First-principles data

Task: estimate the r2SCAN result for tetragonal Sr₂Ca₃Ge₃ (I4̄2m).
Answer: magnetic moment per atom 0.0 μB/atom

Q: What does r2SCAN+rVV10 give for monoclinic KSbAs (C2/m)?
A: The magnetic moment per atom is 0.0 μB/atom.

Q: What does PBE give for MgCu2Ga (Fm-3m)?
A: The magnetic moment per atom is 0.0 μB/atom.

Q: What does r2SCAN+rVV10 give for orthorhombic B₄As₂Cl₄ (Fdd2)?
A: The magnetic moment per atom is 0.0 μB/atom.

Q: What does vdW-DF3-opt2 give for monoclinic gold(III) phosphate (AuPO₄) (C2/c)?
A: The magnetic moment per atom is 0.0 μB/atom.

Task: estimate the PBEsol result for hexagonal ThZrB₄ (P6/mmm).
Answer: magnetic moment per atom 0.0 μB/atom

Task: estimate the r2SCAN+rVV10 result for KBa2SbS4 (Cm).
Answer: magnetic moment per atom 0.0 μB/atom

Q: What does rev-vdW-DF2 give for CCl4 (I-43m)?
A: The magnetic moment per atom is 0.0 μB/atom.

Q: What does r2SCAN+rVV10 give for tetradymite-type Hf2PTe2 (R-3m)?
A: The magnetic moment per atom is 0.0 μB/atom.

Task: estimate the r2SCAN result for hexagonal K₅CdP (P6̄m2).
Answer: magnetic moment per atom 0.0 μB/atom

Task: estimate the HSE06+D3 result for monoclinic ZrBr₂Cl₂ (P2/c).
Answer: magnetic moment per atom 0.0 μB/atom

Q: What does r2SCAN give for As2Te3 (P21/c)?
A: The magnetic moment per atom is 0.0 μB/atom.